Calculated properties

Sc3ZrO (Cm), (001) surface, ending in Zr over Sc and, on the other side, ending in ScZr over 2 Sc; r2SCAN meta-GGA; mean surface energy 1.51 J/m²; mean tensile surface stress averaged over directions 0.6 N/m
Bi4Cu4S9 (Pnma), interstitial H; r²SCAN with HSE06 band edges; transition level above valence band (+1/-1) 1.32 eV; transition level below conduction band (+1/-1) 0.23 eV
monoclinic AgSnO₅P (C2/c, no. 15), Sb on the Sn site; DD-RSH-CAM; transition level above valence band (+1/-1) 4.09 eV; transition level below conduction band (+1/-1) 1.01 eV
cubic PbAgLi₂ (F4̄3m, no. 216), (100) face, terminated by LiAg over LiPb; r2SCAN meta-GGA; work function 3.16 eV
Ti3AuH3 (Pm-3n), (110) surface, ending in half a plane of Au over TiH; r2SCAN meta-GGA; work function 4.05 eV
CrSi2-type niobium digermanide, As as a dilute alloying solute; r2SCAN meta-GGA (remark: it replaces Ge; with a chemical potential of -0.07 eV for the replaced atom); heat of solution from its element -0.11 eV
tetragonal Cd₄MgSe₅ (I4̄, no. 82), H interstitial; HSE06 hybrid DFT; transition level above valence band (+1/-1) 1.81 eV; transition level below conduction band (+1/-1) 0.12 eV
tetragonal AlAg₂BS₄ (I4̄, no. 82), missing Al atom, at the allowed chemical potentials that minimize its formation energy; r²SCAN with HSE06 band edges; formation energy with Fermi level at valence band top (charge +2) 1.24 eV; formation energy with Fermi level at valence band top (charge +1) 0.97 eV; formation energy with Fermi level at valence band top (charge 0) 1.86 eV; formation energy with Fermi level at valence band top (charge -1) 3.07 eV; formation energy with Fermi level at valence band top (charge -2) 4.27 eV; formation energy with Fermi level at valence band top (charge -3) 6.07 eV
tetragonal BeCu₂SiS₄ (I4̄2m, no. 121), Al on the Si site; r²SCAN with HSE06 band edges; unpaired electrons (charge 0) 1; unpaired electrons (charge -1) 0.00
monoclinic Bi₃LaSe₆ (P2₁/m, no. 11), missing Se atom, Wyckoff position 2e at (0.57, 0.25, 0.4); HSE06 hybrid DFT (remark: further charges may be stable); transition level above valence band (+2/0) 0.74 eV; transition level below conduction band (+2/0) 0.83 eV; transition level above valence band (0/-2) 1.27 eV; transition level below conduction band (0/-2) 0.30 eV
orthorhombic SmSeO₃Cl (Pnma, no. 62), S on the Cl site; r²SCAN with HSE06 band edges; zero phonon line (electron capture at charge 0) 3.45 eV; relaxation energy (electron capture at charge 0) 0.89 eV; mean phonon energy (electron capture at charge 0) 38 meV; lower bound on the Huang Rhys factor (electron capture at charge 0) 23.5; classical barrier to nonradiative capture (electron capture at charge 0) 1.84 eV; emission peak if radiative (electron capture at charge 0) 2.56 eV
tetragonal gadolinium niobate (I4₁/a, no. 88), (101) face, terminated by GdO over O; r2SCAN meta-GGA; moment within spheres of topmost atoms (Gd) 6.80 μB